Computed values

compound  case  theory  remark  result
L10 NbIr(110)/cubic PtP$_{2}$(100) stack  -  r2SCAN+rVV10  -  minimum distance across the interface d$_{min}$ 2.27 angstrom; interface dipole potential -0.69 eV
Si→As substitution at the NiSi(100)/Si(111) junction interface  0.65 x 10^14 cm^-2  r2SCAN  a nearly equal site gives another shift; the contact is strongly strained; the reference site may not be converged; an idealized interface; this method failed its lab check  interfacial segregation energy (Si bulk reference) -0.46 eV; segregation energy from bulk NiSi -0.62 eV